Ca₄GeTe₅ [I4] by r²SCANh → onset of the high-absorption region (α ≥ 10/μm) 2.803 eV, R(589 nm) 25.21 %, n(589 nm) 3.017, Im(ñ) at 589 nm 0.000, n(193 nm) 1.874, Im(ñ) at 193 nm 2.094
RhPS [P2₁3] by r²SCAN → onset of the high-absorption region (α ≥ 10/μm) 2.064 eV, R(589 nm) 50.71 %, n(589 nm) 5.864, n(193 nm) 1.702, Im(ñ) at 193 nm 2.273
Ag₂B₂SSe₃ [P1] by r²SCAN → onset of the high-absorption region (α ≥ 10/μm) 2.917 eV, R(589 nm) 26.78 %, n(589 nm) 3.145, Im(ñ) at 589 nm 0.001, n(193 nm) 2.114, Im(ñ) at 193 nm 1.815
BaSrBi2Cu2S6 [Amm2] by optPBE-vdW → onset of the high-absorption region (α ≥ 10/μm) 2.137 eV, R(589 nm) 34.06 %, n(589 nm) 3.745, Im(ñ) at 589 nm 0.451, n(193 nm) 1.521, Im(ñ) at 193 nm 1.934
Ag₂Zn₂InGaS₆ [P1] by PBEsol (remark: doubtful: it relaxed to a cell whose proportions differ from the given one's by over 8%) → onset of the high-absorption region (α ≥ 10/μm) 2.464 eV, R(589 nm) 24.72 %, n(589 nm) 2.947, Im(ñ) at 589 nm 0.285, n(193 nm) 2.449, Im(ñ) at 193 nm 1.904
PdPtSi₂S₆ [Cm] by rev-vdW-DF2 → onset of the high-absorption region (α ≥ 10/μm) 2.088 eV, R(589 nm) 32.12 %, n(589 nm) 3.544, Im(ñ) at 589 nm 0.485, n(193 nm) 2.147, Im(ñ) at 193 nm 1.762
Al₃Ga₃N₅P [P1] by LAK → onset of the high-absorption region (α ≥ 10/μm) 4.523 eV, R(589 nm) 16.71 %, n(589 nm) 2.383, Im(ñ) at 589 nm 0.000, n(193 nm) 2.825, Im(ñ) at 193 nm 1.159
Sn2MgO3 [Pmn21] by mBJ → onset of the high-absorption region (α ≥ 10/μm) 2.333 eV, R(589 nm) 21.21 %, n(589 nm) 2.704, Im(ñ) at 589 nm 0.094, n(193 nm) 1.612, Im(ñ) at 193 nm 0.735
YLuS₃ [Cmcm] by r²SCAN → onset of the high-absorption region (α ≥ 10/μm) 3.072 eV, R(589 nm) 24.31 %, n(589 nm) 2.945, Im(ñ) at 589 nm 0.032, n(193 nm) 2.065, Im(ñ) at 193 nm 1.873
T-YTaO₄ by r²SCAN → onset of the high-absorption region (α ≥ 10/μm) 5.354 eV, R(589 nm) 13.37 %, n(589 nm) 2.153, Im(ñ) at 589 nm 0.000, n(193 nm) 2.447, Im(ñ) at 193 nm 0.977
Mo₃WS₄Se₄ [Pm] by B3PW91 → onset of the high-absorption region (α ≥ 10/μm) 2.649 eV, R(589 nm) 33.38 %, n(589 nm) 3.737, Im(ñ) at 589 nm 0.000, n(193 nm) 2.572, Im(ñ) at 193 nm 2.563
CsKOs₂F₁₂ [R-3m] by r²SCANh → onset of the high-absorption region (α ≥ 10/μm) 5.768 eV, R(589 nm) 5.383 %, n(589 nm) 1.604, Im(ñ) at 589 nm 0.000, n(193 nm) 1.370, Im(ñ) at 193 nm 1.544
Be₈Se₅O₃ [Cm] by DD-RSH-CAM → onset of the high-absorption region (α ≥ 10/μm) 5.172 eV, R(589 nm) 15.68 %, n(589 nm) 2.311, Im(ñ) at 589 nm 0.000, n(193 nm) 3.302, Im(ñ) at 193 nm 0.722
SrSnO₃ [Imma], strontium-site barium, 25% Ba by LDA → onset of the high-absorption region (α ≥ 10/μm) 3.128 eV, R(589 nm) 16.78 %, n(589 nm) 2.382, Im(ñ) at 589 nm 0.104, n(193 nm) 2.483, Im(ñ) at 193 nm 0.831
SnPb₅O₈ [P2/m] by PBEsol → onset of the high-absorption region (α ≥ 10/μm) 2.216 eV, R(589 nm) 26.47 %, n(589 nm) 3.070, Im(ñ) at 589 nm 0.367, n(193 nm) 1.930, Im(ñ) at 193 nm 1.650
Hg₂Zn₈S₂Te₇Se [C2] by HSE06 → onset of the high-absorption region (α ≥ 10/μm) 2.393 eV, R(589 nm) 26.74 %, n(589 nm) 3.112, Im(ñ) at 589 nm 0.285, n(193 nm) 1.988, Im(ñ) at 193 nm 2.223